DFT results

Calculations on an O atom (bonded to 1 In, 1 Ga and 2 Zn; 3.86 Å from the defect) at interstitial H (charge -1; as a hydroxyl; nearest metals Zn at 2.3 Å, Ga at 2.3 Å, Zn at 2.6 Å, Zn at 2.7 Å and In at 2.7 Å) in amorphous indium gallium zinc oxide with an atomic ratio of In:Ga:Zn = 4:2:3 with r²SCAN (remark: such values missed their lab check; a learned potential made the glass; metals trap two of the electrons, and in HSE06 such forms are almost never as stable as charge +1) yield a quadrupole coupling C_Q of ¹⁷O of 1.85 MHz and a field-gradient asymmetry η of 0.14. Calculations on HF surface species on a RuAl(100) slab with aluminum termination with detailed balance with unit sticking on rev-vdW-DF2 (remark: this method missed its lab check on binding energies; some starts fell apart, so it may be short-lived) yield a log10 of the desorption rate constant in s⁻¹ (200 °C) of 10.9, a log10 of the desorption rate constant in s⁻¹ (300 °C) of 11.4 and a log10 of the desorption rate constant in s⁻¹ (400 °C) of 11.8. Calculations on Ti on Hf's site in HfZrO4 (space group Pc) (an ordered alloy, in its lowest form at each charge) with HSE (remark: not checked against measurements) yield a transition level above valence band (0/-1) of 3.71 eV, a pressure coefficient of the transition level's height above the valence band (0/-1) of 17 meV/GPa and a pressure coefficient of the transition level's depth below the conduction band (0/-1) of -6 meV/GPa. Calculations on water-induced Ge–Si bond scission in aqueous GeH(GeH$_{3}$)$_{2}$-SiH$_{3}$ (a molecular model of SiGe) (3 further explicit waters, in pure water, direct path with no adduct) with ωB97M-V/SMD//B3LYP-D4 (remark: this method missed its lab check) yield an electronic energy of the reactant complex relative to the separated reactants of -24.8 kJ/mol, an electronic energy of the first transition state relative to the separated reactants (Ge-O forms and Ge-Si breaks) of 160.5 kJ/mol, an electronic energy of the intermediate relative to the separated reactants (with the bond broken and a new group on the center) of 145.0 kJ/mol, an electronic energy of the second transition state relative to the separated reactants (2 H transfers) of 157.0 kJ/mol and an electronic energy of the product complex relative to the separated reactants of -11.6 kJ/mol. With LAK on r²SCAN geometries, we obtain for an O atom (bonded to 1 In, 1 Ga and 1 Zn; 2.62 Å from the defect) at an O vacancy holding one H (charge +1; as H on metal; the missing O was bonded to 1 Ga and 2 Zn; nearest metals Zn at 1.9 Å, Zn at 2.1 Å, Ga at 2.1 Å, Zn at 2.8 Å and In at 3.3 Å) in amorphous-phase InGaZnO$_{4}$ (remark: such values missed their lab check; a learned potential made the glass; includes a lasting rearrangement of the glass) a quadrupole coupling C_Q of ¹⁷O of 4.59 MHz. With transition-state theory on r²SCAN+rVV10, we obtain for the reaction [C2H3O2]* + HfCl4 → Cl* + [C2H3O2]HfCl3 at a full inhibitor layer of acetic acid (bound by AcOH + OH* → C2H3O2* + H2O; 0.7 per nm²) on methylated amorphous SiO2 (a model of SiOCH), with 2.8 Si-CH3 and 1.4 OH per nm² (1.45 nm² cell, gas at 10 Pa) (remark: not checked against measurements; one patch of a glass that a learned potential made; the slab may have a lower form; with estimated vibrations) a log10 of the net rate per site in s⁻¹, ignoring competing reactions (150 °C) of -5.4, a log10 of the net rate per site in s⁻¹, ignoring competing reactions (250 °C) of -4.6 and a log10 of the net rate per site in s⁻¹, ignoring competing reactions (350 °C) of -4.1. Calculations on the reaction O(g) → O(surface) on NiAl(110) + 1.1 O/nm² (adsorbed on the bare surface) (0.92 nm² cell) with RPBE//r²SCAN+rVV10 (remark: r2SCAN+rVV10 missed its lab check) yield a mean reaction energy (from zero up to this coverage) of -5.56 eV. Calculations on C on N's site next to P on Si's site in Si2N2O (space group Cmc21) (charge 0, atom: C with 1 P at 1.65 Å and 2 Si at 1.78 Å, part of the defect) with PBEsol ΔSCF on r²SCAN geometries (remark: such values missed their lab check) yield a core-level C 1s binding-energy shift (relative to C on N's site at charge -1) of 1.68 eV. With RPBE//rev-vdW-DF2, we obtain for the reaction SiH2Cl2* → SiH2Cl* + Cl* on Co/Si-terminated CoSi(100) precovered with 20.5 Co per nm² (1.17 nm² cell) (remark: not checked against measurements; it may split as it lands; an adsorbed state may be short-lived) a reaction energy (each species adsorbed separately) of -2.19 eV. With DD-PBE0 on HSE06 geometries, we obtain for a P dopant on a N site in beta-Si$_{3}$N$_{4}$ (charge +1, spin 1/2, on the N site with 3 Si at a mean 1.73 Å, about C3h symmetry) (remark: this charge is never the stable one) a net spin on all the N atoms of 0.33 electrons, a net spin on all the P atoms of 0.64 electrons and a net spin on all the Si atoms of 0.04 electrons. With r²SCAN+rVV10, we obtain for Al-substituted polar orthorhombic HfO$_{2}$ with Al on 6.25% of cation sites and 1.56% of the O sites vacant to compensate it ((111) film at +1% biaxial strain, one quasi-random Hf30Al2O63 cell, uniform polarization reversal through the tetragonal structure) (remark: not checked against measurements; the tetragonal structure is distorted) a switching barrier of 60.3 meV per formula unit, an energy of the reversed state relative to the start, with the dopants left in place of 40.9 meV per formula unit, a spontaneous polarization (half the charge switched along c) of 42.1 μC/cm² and a spontaneous polarization (normal to the film) of 24.3 μC/cm². Calculations on the reaction H2* → 2 H* on Si-terminated tetragonal MoSi2(112) precovered with 14.5 O per nm² (1.24 nm² cell) with r²SCAN+rVV10//rev-vdW-DF2 (remark: the same calculation in rev-vdW-DF2 missed its lab check on clean surfaces' barriers; the layer has a lower arrangement that the search missed; the surface itself rearranges; may include a further rebuilding of the surface) yield an energy of the transition state relative to the gas-phase reactant of 1.09 eV. Calculations on the reaction MoO2(acac)2 → MoO(acac)2* + O* (MoO2(acac)2 = bis(acetylacetonato)dioxomolybdenum) at a full inhibitor layer of butanethiol (bound by BuSH → C4H9S* + ½ H2; 5.9 per nm²), less one molecule per cell, on clean (110) facet of Mo (1.54 nm² cell) with optB88-vdW//r²SCAN+rVV10 (remark: not checked against measurements; the inhibitors move aside, over an unknown barrier) yield a reaction energy (from the separated reactants to the adsorbed products) of -1.09 eV. With HSE06 + Boltzmann transport with a constant mean free path, we obtain for Lu$_{3}$Ru$_{2}$Ge$_{3}$ (space group Cmcm) (r2SCAN structure, axes a < b < c) (remark: the same calculation in r2SCAN missed its lab check; so anisotropic that a polycrystal's value can lie far from the mean) an apparent carrier density from the size of the mean Hall coefficient at 295 K of 1.19 ×10²² cm⁻³ and a Hall mobility at 295 K per nm of mean free path of 1.53 cm²/(V s). With r²SCAN on r²SCAN+rVV10 geometries, we obtain for a surface Zr atom (bonded to 6 O, and to O of the adsorbate; 1.7 Å below the adsorbate-free surface's top heavy atom) beside reacted acetic acid (split into C2H3O2 (on Zr) and H (on O)) on OH-terminated m-ZrO$_{2}$($\bar{1}$11) (4.5 bridging OH nm⁻²) (coverage 0.75 per nm²) (remark: other products may be lower) a Bader charge of Zr (ground state) of 2.66 e and a Bader charge of Zr (with the core hole, counting its charge) of 2.71 e. With scalar-relativistic r²SCAN, we obtain for the isolated neutral Mg–Xe diatomic system (lowest electronic state found, relative to the separate atoms) (remark: not checked against measurements) an interaction energy (3 Å apart) of 0.428 eV, an interaction energy (3.25 Å apart) of 0.236 eV, an interaction energy (3.5 Å apart) of 0.125 eV, an interaction energy (3.75 Å apart) of 0.061 eV and an interaction energy (4 Å apart) of 0.026 eV.